Crystal	Symmetry	Functional	Result
PuSbI$_6$	No. 5	r²SCAN+rVV10 shifted to the HSE06 gap	computed offset of the absorption onset above the band gap 0.20 eV; threshold energy for direct absorption of 10 per micrometer 4.14 eV; direct absorption coefficient at 589 nm 0.00 per μm; ideal PCE at 0.5 μm absorber thickness (direct transitions only) 4.5 %
CeBaCs$_2$Se$_4$	No. 10	r²SCAN+rVV10 shifted to the HSE06 gap	computed offset of the absorption onset above the band gap 0.31 eV; threshold energy for direct absorption of 10 per micrometer 2.25 eV; direct absorption coefficient at 589 nm 5.3 per μm; ideal PCE at 0.5 μm absorber thickness (direct transitions only) 20.4 %
C$_{10}$H$_6$Br$_2$	No. 62	r²SCAN+rVV10 shifted to the HSE06 gap	computed offset of the absorption onset above the band gap 0.21 eV; threshold energy for direct absorption of 10 per micrometer 3.12 eV; direct absorption coefficient at 589 nm 0.089 per μm; ideal PCE at 0.5 μm absorber thickness (direct transitions only) 14.6 %
ZnHgBa$_2$O$_2$Se$_2$	No. 156	r²SCAN shifted to the HSE06 gap	computed offset of the absorption onset above the band gap 0.01 eV; threshold energy for direct absorption of 10 per micrometer 3.16 eV; direct absorption coefficient at 589 nm 6.9 per μm; ideal PCE at 0.5 μm absorber thickness (direct transitions only) 24.9 %
TaAg$_3$Br$_2$Cl$_6$	No. 12	r²SCAN+rVV10 shifted to the HSE06 gap	computed offset of the absorption onset above the band gap 0.10 eV; threshold energy for direct absorption of 10 per micrometer 2.39 eV; direct absorption coefficient at 589 nm 0.00 per μm; ideal PCE at 0.5 μm absorber thickness (direct transitions only) 16.8 %
VNa$_6$F$_{12}$	No. 2	r²SCAN shifted to the HSE06 gap	computed offset of the absorption onset above the band gap 0.01 eV; threshold energy for direct absorption of 10 per micrometer 2.63 eV; direct absorption coefficient at 589 nm 0.00 per μm; ideal PCE at 0.5 μm absorber thickness (direct transitions only) 11.1 %
Tl$_3$OCl	No. 194	r²SCAN+rVV10 shifted to the HSE06 gap	computed offset of the absorption onset above the band gap 0.01 eV; threshold energy for direct absorption of 10 per micrometer 2.57 eV; direct absorption coefficient at 589 nm 3.9 per μm; ideal PCE at 0.5 μm absorber thickness (direct transitions only) 22.6 %
NaTlInCl3	P21/m	r²SCAN+rVV10 shifted to the HSE06 gap	computed offset of the absorption onset above the band gap 0.00 eV; threshold energy for direct absorption of 10 per micrometer 1.41 eV; ideal PCE at 0.5 μm absorber thickness (direct transitions only) 32.9 %
Ag$_2$CaGeSe$_4$	No. 23	r²SCAN+rVV10 shifted to the HSE06 gap	computed offset of the absorption onset above the band gap 1.26 eV; threshold energy for direct absorption of 10 per micrometer 2.66 eV; direct absorption coefficient at 589 nm 1.7 per μm; ideal PCE at 0.5 μm absorber thickness (direct transitions only) 8.4 %
SnK$_3$Ge$_2$Br$_9$	No. 164	r²SCAN+rVV10 shifted to the HSE06 gap	computed offset of the absorption onset above the band gap 0.05 eV; threshold energy for direct absorption of 10 per micrometer 1.84 eV; direct absorption coefficient at 589 nm 15 per μm; ideal PCE at 0.5 μm absorber thickness (direct transitions only) 23.3 %
Fe(SO4)2	R3	r²SCAN+U shifted to the HSE06 gap	computed offset of the absorption onset above the band gap 0.01 eV; threshold energy for direct absorption of 10 per micrometer 0.79 eV; direct absorption coefficient at 589 nm 0.59 per μm; ideal PCE at 0.5 μm absorber thickness (direct transitions only) 21.7 %
Mg3Si2As4	C2/c	r²SCAN shifted to the HSE06 gap	computed offset of the absorption onset above the band gap 0.60 eV; threshold energy for direct absorption of 10 per micrometer 2.19 eV; direct absorption coefficient at 589 nm 8.0 per μm; ideal PCE at 0.5 μm absorber thickness (direct transitions only) 18.7 %
AlPSe$_4$	No. 112	r²SCAN+rVV10 shifted to the HSE06 gap	computed offset of the absorption onset above the band gap 0.50 eV; threshold energy for direct absorption of 10 per micrometer 3.08 eV; direct absorption coefficient at 589 nm 0.00 per μm; ideal PCE at 0.5 μm absorber thickness (direct transitions only) 4.9 %
NaW6CCl18	P1	r²SCAN+U+rVV10 shifted to the HSE06 gap	computed offset of the absorption onset above the band gap 0.08 eV; threshold energy for direct absorption of 10 per micrometer 1.92 eV; direct absorption coefficient at 589 nm 6.0 per μm; ideal PCE at 0.5 μm absorber thickness (direct transitions only) 26.2 %
Ce$_2$LiCs$_3$Se$_6$	No. 12	r²SCAN+rVV10 shifted to the HSE06 gap	computed offset of the absorption onset above the band gap 0.17 eV; threshold energy for direct absorption of 10 per micrometer 2.24 eV; direct absorption coefficient at 589 nm 0.20 per μm; ideal PCE at 0.5 μm absorber thickness (direct transitions only) 18.1 %
TiInCu$_3$Te$_4$	No. 11	r²SCAN+rVV10 shifted to the HSE06 gap	computed offset of the absorption onset above the band gap 0.59 eV; threshold energy for direct absorption of 10 per micrometer 1.86 eV; direct absorption coefficient at 589 nm 26 per μm; ideal PCE at 0.5 μm absorber thickness (direct transitions only) 16.9 %